Formula  Space group  System  Method  Remark  Formation enthalpy [eV]
monoclinic PtNb2Se6  C2/m  neutral Se monovacancy (site 1 of 3), 27-atom cell, from the pure elements  rMS-RPBEl  doubtful: it includes the strain energy of another functional's geometry  2.37